Simulation summary

PBE predicts that ZrTiN$_{2}$ (No. 123) has a volume per atom of 11.0 Å³/atom.

PBEsol gives In$_{6}$P$_{3}$As$_{2}$Sb (No. 115) a min. optical phonon freq. at Γ (imag. as negative) of 34.77 cm-1.